Simulation summary

Formula  System  Functional  Cl-H internuclear distance for the bond broken in going from reactants to products [Å]  Mayer bond order of the Cl–H bond broken in the reaction  Separation of the ruthenium and chlorine atoms between which the reaction forms a bond [Å]  Ru-Cl Mayer bond order (bond formed by the reaction)  Separation of the ruthenium and hydrogen atoms between which the reaction forms a bond [Å]  Ru-H Mayer bond order (bond formed by the reaction)
reactant-complex minimum on the gas-phase potential energy surface for the oxidative addition Ru(CO)3 + HCl → RuHCl(CO)3  singlet spin state  ωB97X-D3(BJ)  1.29  0.94  2.48  0.33  3.07  0.00